sodium telluride (111)/chromia(0001) interface | r2SCAN+rVV10 | work per unit area to separate the interface into two free surfaces: 1.15 J/m^2 | smallest cross-interface atomic separation: 2.40 Å | interface dipole (ID): -1.13 eV
silver(100)/copper gallium oxide (01-12) interface | r2SCAN+rVV10 (remark: this method failed a lab check: work of separation) | work per unit area to separate the interface into two free surfaces: 1.00 J/m^2
titanium trialuminide (112)/cubic zinc sulfide (110) interface | r2SCAN+rVV10 (remark: this method failed a lab check: work of separation) | work per unit area to separate the interface into two free surfaces: 1.11 J/m^2
junction between MgS1−xTex (x = 0.75) and ZnxMg1−xTe (x = 0.3125) on MgS0.3125Te0.6875(001) | HSE06 + spin-orbit coupling | conduction-band offset (Zn0.3125Mg0.6875Te minus MgS0.25Te0.75): 0.0600 eV | valence-band offset (MgS0.25Te0.75 minus Zn0.3125Mg0.6875Te): -0.334 eV | theoretical band gap of MgS0.25Te0.75: 2.80 eV | theoretical band gap of Zn0.3125Mg0.6875Te: 2.53 eV
ScPt(111)/neodymium oxybromide (001) interface | r2SCAN+rVV10 (remark: this method failed a lab check: work of separation) | work per unit area to separate the interface into two free surfaces: 0.510 J/m^2
monolayer germanium monosulfide on a bismuth(0001) electrode | r2SCAN+rVV10 with HSE06 band edges (remark: this method failed a lab check: a barrier's change between two contacts, against spectra) | Φ_Bn: 1.08 eV | Φ_Bp: 1.32 eV
strontium oxide (100)/Bi2Se3O10(100) interface | r2SCAN+rVV10 | work per unit area to separate the interface into two free surfaces: 0.657 J/m^2 | smallest cross-interface atomic separation: 1.70 Å | interface dipole (ID): -2.50 eV
ScZrN2 (R-3m), (10-14) surface | PET-MAD, on structures that it relaxed and DFT didn't (remark: on (10−14), O next to Zr, H to N) | dissociative adsorption energy of H2O with fragments on neighboring sites, relaxed and evaluated with a machine-learned potential: -0.98 eV
iridium oxide (110)/platinum dioxide (110) interface | r2SCAN+rVV10 (remark: this method failed a lab check: work of separation) | work per unit area to separate the interface into two free surfaces: 3.75 J/m^2
aluminum arsenide (110) covered by trigonal lanthanum oxide (0001), fit 3 | r2SCAN+rVV10 with HSE06 band edges | valence-band offset (La2O3 minus AlAs): -2.58 eV | conduction-band offset (La2O3 minus AlAs): 0.713 eV
vanadium(110)/Ti2AlC(0001) interface | r2SCAN+rVV10 | work per unit area to separate the interface into two free surfaces: 4.56 J/m^2 | smallest cross-interface atomic separation: 2.51 Å | ΔΦ (V relative to Ti2AlC): -0.0825 eV
junction between gallium arsenide and InxGa1−xP (x = 0.5) on GaAs(001) | HSE06 + spin-orbit coupling | conduction-band offset (In0.5Ga0.5P minus GaAs): 0.175 eV | valence-band offset (GaAs minus In0.5Ga0.5P): 0.461 eV | theoretical band gap of GaAs: 1.30 eV | theoretical band gap of In0.5Ga0.5P: 1.94 eV; vs observed: the interface of GaAs with In0.5Ga0.5P: conduction band offset 0.12 eV (In0.5Ga0.5P's edge is the higher); the interface of In0.5Ga0.5P with GaAs: valence band offset 0.24 eV (in size, capacitance profiling)
cubic gallium nitride (100)/NbRuSb(100) interface, fit 2 | r2SCAN+rVV10 | work per unit area to separate the interface into two free surfaces: 3.85 J/m^2 | smallest cross-interface atomic separation: 2.00 Å | interface dipole (ID): 1.22 eV
F-43m GaSb(110) on I-42d CuInS2(110) | r2SCAN+rVV10 with HSE06 band edges | valence-band offset (GaSb minus CuInS2): 0.801 eV | conduction-band offset (GaSb minus CuInS2): 0.227 eV
Cu3Au(100)/scandium nitride (100) Schottky contact | r2SCAN+rVV10 with HSE06 band edges (remark: this method failed a lab check: a barrier's change between two metals on one substrate) | Φ_Bn: 0.0478 eV | Φ_Bp: 0.876 eV
Si2Se (Cmcm) | r2SCAN+rVV10 | bulk modulus: 40 GPa